Computed values

G0W0@r2SCAN + r2SCAN relaxation energies gives interstitial palladium (Pd_i) in ferroelectric orthorhombic zirconia (remark: a lower state may be missing; less sure for a partly filled d or f shell; an unsure finite-size correction; the host's gap may be too narrow; not converged with the cell's size; not checked against measurements) a transition level above valence band (+4/+2) of 1.15 eV.

r2SCAN+rVV10 gives a free-standing (11-20) film of 6 cation layers cut from α (corundum, R-3c) Ga2O3 (indexed on a 5.0 × 5.0 × 13.4 Å cell, with 4 H2O taken up on each face per 39 Å² cell) (remark: not checked against measurements; some molecules are loosely bound and turn easily; sensitive to the arrangement of H) a spacing between cation layers 1 and 2 (counted from the face with the higher vacuum level) of 2.505 Å, a spacing between cation layers 2 and 3 (counted from the face with the higher vacuum level) of 2.490 Å, a spacing between cation layers 3 and 4 (counted from the face with the higher vacuum level) of 2.494 Å, a spacing between cation layers 4 and 5 (counted from the face with the higher vacuum level) of 2.490 Å and a spacing between cation layers 5 and 6 (counted from the face with the higher vacuum level) of 2.505 Å.

r2SCAN ΔSCF predicts that the magnesium-sulfur pair (Mg_Si–S_O) in low quartz (silica) (charge 0, atom: O with 1 Si at 1.68 Å, 1 S at 1.74 Å and 1 Mg at 2.06 Å, 1.3 Å from the defect) (remark: such values missed their lab check) has a core-level O 1s binding-energy shift (relative to the perfect crystal) of 0.73 eV, an initial-state part of the O 1s shift (relative to the perfect crystal) of 1.52 eV and a final-state (screening) part of the O 1s shift (relative to the perfect crystal) of -0.79 eV.

r2SCAN+rVV10 predicts that the reaction C2H5O* → C2H4 + O* + H* at a full inhibitor layer of ethanol (bound by EtOH + OH* → C2H5O* + H2O; 4.7 per nm²) on amorphous Ta2O5 with 4.7 OH/nm² (simulation cell cross-section 1.27 nm²) (remark: one patch of a glass that a learned potential made; the slab has a lower form) has a H-O distance at the transition state (a bond that the reaction forms) of 1.25 Å, a O-C distance at the transition state (a bond that the reaction breaks) of 2.07 Å, a C-H distance at the transition state (a bond that the reaction breaks) of 1.36 Å, a lower bound on the transition state's imaginary frequency of 994 cm-1 and a zero-point correction to the activation barrier of -0.19 eV.

rev-vdW-DF2//r2SCAN+rVV10 predicts that the reaction Ga(acac)3* → Ga vacancy + Ga(acac)3(g) at a top Ga atom (originally bonded to 5 F) on GaF3 in the amorphous phase (1.39 nm^2 surface supercell) (remark: not checked against measurements; a state may be metastable; crowded by its periodic images; one site of one small amorphous model) has a desorption energy of the etch product of 2.30 eV.

transition-state theory on r2SCAN+rVV10 predicts that the reaction Si-O + H2O → Si-OH + H-O of one molecule with one Si-O bond in OH-containing amorphous SiO2 (OH/Si molar ratio 1/6, cell composition Si36O75H6) (attack on the Si of an SiO4 unit at one 1.64 Å bond chosen for a low saddle point, leaving O shared by 2 Si with a bridging angle of 120°) (remark: not checked against measurements; the glass is a bond-switching model; no tunnelling or back reaction) has a log10 of the prefactor in s⁻¹ (including the zero-point term, 900 °C) of 12.0.

B2GP-PLYP-D3(BJ)//ωB97X-D3(BJ) predicts that gaseous Zn(OMe) (name: methoxozinc) (remark: not checked against measurements) has a vertical ionization energy of 8.42 eV, a vertical electron affinity of 1.44 eV, an adiabatic electron affinity of 1.62 eV and an anion vertical detachment energy of 1.82 eV.

GGA-PBEsol predicts that a single W adatom on β-Si3N4(10-10) with 4.5 NH2 and 4.5 NH per nm² (unreacted on the surface) (remark: the same calculation in r2SCAN+rVV10 missed its lab check; may include a change of the surface itself; rests on an intact structure that is metastable against reacting with the surface) has a binding energy against the free atom (positive if bound) of 1.08 eV.